First-principles data

| formula | system | method | remark | electric quadrupole coupling constant C_Q of the O-17 nucleus [MHz] |
|---|---|---|---|---|
| low-density a-InGaZnO₄ (ρ = 5.53 g/cm³) | O atom (bonded to 2 Ga and 1 Zn at 1.87 to 1.93 Å), defect-free quenched configuration #7 | LAK on r2SCAN geometries | such values missed their lab check; a learned potential made the glass | 4.44 |